Computed values

Compound, Case, Functional, Remark, Defect transition level (+1/-1) above E_V of Si₀.₅Ge₀.₅ [eV]
interstitial H near the interface of pseudomorphic Si0.5Ge0.5 on Si(001), "4.2 Å into the Si0.5Ge0.5 from interface 1, bonded to 2 Si at charge +1, bonded to 1 Si at charge -1", TASK, one site in one model; the same calculation in HSE06 missed its lab check, 0.14